Computed values

* reaction 1/2 [RhCl(CO)2]2(g) → Rh(s) + 1/2 Cl2(g) + 2 CO(g): optB88-vdW//rev-vdW-DF2 (remark: this method missed its lab check, putting depositions too far uphill) reaction free energy ΔG(T = 400 °C, pi = 1 bar for each gas) 0.54 eV
* HCO* on (CH3)3CN-precovered Mo(321), 3.0 (CH3)3CN nm⁻², in-plane cell area 1.67 nm²: RPBE//rev-vdW-DF2 (remark: the same calculation in rev-vdW-DF2 missed its lab check on clean surfaces; the layer has a lower arrangement that the search missed; the search may have missed a lower arrangement of the layer) energy of formation from CH4(g), H2O(g) and H2(g) 1.21 eV
* antiferrodistortive strontium titanate, Os_Ti, spin magnetic moments of 3 and 2 μB in charge states +1 and 0, respectively: DD-r2SCAN (remark: depends on the cell's size; may include a distortion of the host itself; such values missed their lab check) vertical photoluminescence energy for electron capture at charge +1 0.11 eV, vertical photoionization energy for electron emission from charge state 0 1.78 eV, vertical optical emission energy, defect to valence band, charge 0 before capture 1.97 eV, vertical optical ionization energy, hole to the valence band, initial charge state +1 3.64 eV
* the gas-phase protolysis Pt(MeCp)(CH3)3 + CH3CH2OH → Pt(CH3CH2O)(CH3)3 + MeCpH, MeCpH: 1-methylcyclopentadiene: ωB97X-D3(BJ) change in entropy from reactants to products at 298 K and 1 bar 26.9 J/(mol K), reaction zero-point energy change ΔE_ZPE -2.3 kJ mol⁻¹
* 1st TS for Si-N cleavage with HF2⁻(aq) as the etching species and the SiF3-N(CH3)2 cluster standing in for SiCN, 3 further explicit waters, etchant at 1 mol/L, associative path; at this point: Si-F forms and H transfer: B3LYP-D4/C-PCM r(Si–N_leaving) 1.678 angstrom, modulus of the imaginary frequency ωi 149 cm-1, forming Si–F bond distance 2.314 angstrom, angle between the forming bond and the leaving-group bond 87 degrees
* amorphous In-Ga-Zn-O (In:Ga:Zn = 1:3:6), O atom (bonded to 1 Ga and 2 Zn at 1.83 to 1.93 Å), quenched sample no. 7, free of defects: LAK on r2SCAN geometries (remark: such values missed their lab check; a learned potential made the glass) ¹⁷O quadrupole coupling constant (C_Q) 3.79 MHz
* amorphous gallium zinc oxide with an atomic Ga:Zn ratio of 1:2, Zn atom (bonded to 3 O; 3.90 Å from the defect) at interstitial H (charge -1; as H on metal; nearest metals Zn at 1.6 Å, Zn at 1.7 Å, Zn at 2.9 Å, Zn at 3.1 Å and Ga at 3.2 Å): HSE06 on r2SCAN geometries (remark: such values missed their lab check; a learned potential made the glass; usually not the lowest form at this charge) ⁶⁷Zn quadrupole coupling constant (C_Q) 56.5 MHz
* transition state for gas-phase ligand exchange between B(CH2CH3)(CH3)2 and Zn(C2H5)2 to give B(CH2CH3)2(CH3) and Zn(C2H5)(CH3), step 1 of 2 on the singlet surface: ωB97X-D3(BJ) d(Zn–C) for the bond formed by the reaction 2.55 angstrom, Mayer bond index of the Zn-C bond that the reaction creates 0.10
* amorphous In-Ga-Zn-O (In:Ga:Zn = 2:1:3), Zn atom (bonded to 5 O; 3.17 Å from the defect) at interstitial H (charge -1; as H on metal; nearest metals In at 1.8 Å, Ga at 1.9 Å, Zn at 2.5 Å, Zn at 3.2 Å and In at 3.3 Å): HSE06 on r2SCAN geometries (remark: such values missed their lab check; a learned potential made the glass; usually not the lowest form at this charge; includes a lasting rearrangement of the glass) ⁶⁷Zn quadrupole coupling constant (C_Q) -26.1 MHz
* pristine TiN(100), one impact of a neutral 35 eV Ar atom, θin = 0°, aimed 0.1 Å from the topmost atom, here N, along a line 0.10 Å from N in the top level and 0.10 Å from Ti 2.2 Å below the top level, surface at 0 K: r2SCAN molecular dynamics (remark: not checked against measurements; one trajectory, not a mean) number of ruptured substrate bonds in the final configuration 0.00
* SrHfO3 perovskite with 1 W on Hf sites and 1 strontium vacancy per 8 f.u., 0 K clamped monodomain response, lowest-energy atomic arrangement found, zero-stress geometry in P1, axes apc ≤ bpc ≤ cpc: LDA (remark: the same calculation in r2SCAN+rVV10 missed its lab check; the cell is polar, so this may be a frozen ferroelectric's response) min. principal dielectric constant (static) 28.3, middle eigenvalue of the static dielectric tensor 36.0, ε_static (largest eigenvalue) 37.9
* substitutional In on an Al site near the amorphous Al2O3/amorphous In3GaZn2O8 interface, 4.5 Å into the amorphous Al2O3 from interface 2, at a site bonded to 5 O, Fermi level at the VBM of amorphous In3GaZn2O8, against tetragonal In and fcc Al: r²SCAN (remark: one site in one model; not checked against measurements) formation energy (q = 0) 4.15 eV
* α-cristobalite SiO2(101) with 4.9 single silanols per nm², etch step (*NH)3SiF + HF(g) + HF(g) → (*NH)2SiF2 + *NH2 + HF(g) (HF breaking the Si-N back bond, with a second HF as the proton's relay; NH in place of three of the site's O neighbours), 1.63 nm² cell: transition-state theory on r2SCAN+rVV10 (remark: this method missed its lab check on barriers; a higher saddle may lie on the way; the products lie above the transition state; the saddle covers only a later part of the step) log10 of the surface reaction rate constant in s⁻¹ at 25 °C, from the adsorbed state 4.6, log10 of the surface reaction rate constant in s⁻¹ at 250 °C, from the adsorbed state 8.0, log10 of the surface reaction rate constant in s⁻¹ at 600 °C, from the adsorbed state 9.8
* HNMe2 adsorbed on bare Si(111), with adatoms and rest atoms (2×2), coverage 0.65 per nm², intact: r2SCAN+rVV10 net Bader charge of the adsorbate 0.02 e, vacuum level shift ΔE_vac due to adsorption -1.34 eV
* ferroelectric orthorhombic hafnium oxide, H_i–Sc_Hf pair, charge 0, C1 symmetry, local vibrational mode: the highest of 3, mainly a stretch of O-H: r²SCAN proportion of the vibrational mode's kinetic energy localised on the hydrogen of the defect 0.94, fraction of the mode's kinetic energy on one O atom 0.97 Å from the defect H atom 0.06
* organosilicate glass (SiCOH) with CH3/Si = 1 (Si22C22O33H66 model), reaction Si-O + H2S → Si-SH + H-O of one molecule with one Si-O bond, in the reaction product, for a 1.61 Å bond chosen as representative, where the Si under attack was bound to 3 O and 1 C and the departing O to 2 Si at 149° to the bond: r2SCAN+rVV10 (remark: the glass is a bond-switching model) Bader charge on the attacked Si atom 3.00 e, net atomic charge of the leaving O from Bader analysis -1.46 e, Bader charge on the S atom of the molecule -0.68 e, atoms-in-molecules (AIM) net charge of the transferred hydrogen 0.61 e
* 6-cation-layer brookite TiO2(010) slab in vacuum, indexed with a = 9.2 Å, b = 5.4 Å, c = 5.1 Å, coverage of 5 H2O per 47 Å² on each surface: r2SCAN+rVV10 (remark: not checked against measurements) average bond length d_avg in cation layer 1 from the surface (mean of both sides of the slab) 1.939 angstrom, average bond length d_avg in cation layer 2 from the surface (mean of both sides of the slab) 1.944 angstrom, average bond length d_avg in cation layer 3 from the surface (mean of both sides of the slab) 1.943 angstrom
* orthorhombic Si2N2O (disilicon dinitride oxide) (Cmc21), F_O, spin magnetic moments of 0 and 1 μB in charge states +1 and 0, respectively: HSE06 (remark: one charge is never the lowest (negative U); such values missed their lab check) Franck–Condon energy EFC in final charge state +1, from the ground-state geometry of initial charge state 0 2.62 eV
* c-boron nitride, Mn_i diffusion, path: the lowest for long-range travel, charge +2: r²SCAN (remark: a change of spin could lower the barrier; a rival form or path lies close; a doubtful electronic state; not checked against measurements) energy barrier to migration with the cell volume changed hydrostatically by -1.5% 2.844 eV, energy barrier to migration with the cell volume changed hydrostatically by +1.5% 2.720 eV, activation energy for migration in the most favorable orientation, (001) biaxial strain of -2% 2.805 eV, activation energy for migration in the most favorable orientation, (001) biaxial strain of +2% 2.559 eV, migration energy at -1% strain under uniaxial stress along [110], most favorable orientation 2.766 eV, migration energy at +1% strain under uniaxial stress along [110], most favorable orientation 2.758 eV
* Hf(NH3)Br3(a) → HfBr3(a) + NH3(a), HfN(100), Hf/N termination: harmonic transition-state theory on RPBE//rev-vdW-DF2 log10 of the rate constant of the forward reaction in s⁻¹ at 200 °C 4.5, log10 of the rate constant of the forward reaction in s⁻¹ at 300 °C 5.9, log10 of the rate constant of the forward reaction in s⁻¹ at 400 °C 7.0
* 4H-silicon carbide (P63mc), complex formed by vanadium incorporated on the Si sublattice and Cl incorporated on the C sublattice, 4H, charge +2, spin 1, on quasi-cubic C and Si sites, C3v symmetry: HSE06 N↑ − N↓ summed over all C atoms 0.07 electrons, N↑ − N↓ summed over all Cl atoms 0.03 electrons, N↑ − N↓ summed over all Si atoms 0.10 electrons, N↑ − N↓ summed over all V atoms 1.80 electrons
* aqueous-phase scission of the tin–oxygen bond in Sn(OH)3-OSn(OH)3 (a molecular model for SnO2) by H3PO4, etchant at 1 mol/L, no additional explicit waters, path with prior binding of the new group to the metal: r2SCAN-D4/SMD//B3LYP-D4 (remark: this method missed its lab check; the metal has fewer neighbors than in many solids, so may react far more easily than its film; the metal may hold too few waters; ωB97M-V's barriers on metals are below measured ones; forms with a further bridge, which can be much lower, were left out) Gibbs free energy barrier at 25 °C (largest rise from the reactants or any preceding minimum) 43.9 kJ mol⁻¹, log10(k_Eyring/s⁻¹) per bond at 25 °C with 1 mol/L etchant 5.1
* amorphous In-Ga-Zn-O (In:Ga:Zn = 5:1:6), O atom (bonded to 3 In and 1 Zn; 3.00 Å from the defect) at an O vacancy with one H 2.5 Å away (charge -1; as H on metal; the missing O was bonded to 2 In and 2 Zn; the metals nearest to the vacant site are In at 1.6 Å, In at 1.9 Å, In at 2.5 Å, Zn at 2.5 Å and Zn at 2.8 Å): LAK on r2SCAN geometries (remark: such values missed their lab check; a learned potential made the glass; it may ionize in a larger cell; metals trap two of the electrons, and in HSE06 such forms are almost never as stable as charge +1; includes a lasting rearrangement of the glass; the sign means little, as η is near 1) ¹⁷O quadrupole coupling constant (C_Q) 2.40 MHz
* As-doped ZnSe (F-43m, 3.4×10²⁰ cm⁻³, 1.56% of Se sites substituted), without spin-orbit coupling, periodic arrangement of neutral dopant atoms, undoped bulk r2SCAN cell dimensions: LAK on r2SCAN geometries (remark: not checked against measurements; its carriers are neither clearly free nor bound) supercell magnetic moment per dopant atom 0.57 μB, As magnetic moment 0.09 μB, magnetization on the sites adjacent to As 0.04 μB